| compound | space group | case | functional | remark | result | experiment |
|---|---|---|---|---|---|---|
| Ir4Sn3Pb | Imm2 | - | GGA-PBEsol | - | density of states N(E) averaged over approximately EF ± 0.4 eV 0.452 states/eV per atom; enthalpy of mixing ΔH_mix from the P63/mmc end members IrSn and IrPb 1.714 meV per atom | - |
| SrTiP2O8 | C2/c | Ge substituting for P, 1 in 8 | revPBE0 | doubtful | computed widest DOS gap near the Fermi level EF 3.048 eV | undoped SrTiP2O8 (phase not stated): optical gap = 3.6 eV (UV absorption edge, UV-Vis absorption) |
| SbSI | C2/m | As substituting for S, 1 in 12 | HSE06+D3(BJ) | - | computed widest DOS gap near the Fermi level EF 1.553 eV; computed HOMO-LUMO gap 0.000 eV | undoped SbSI (phase not stated): band gap = 1.8 eV (indirect, microrods) |
| Co3 Fe5 Ni1 Pd1 | P4mm | (110) surface plane, 3.8-Å-thick slab | vdW-DF | - | net magnetic moment μ 2.06 μB per atom | - |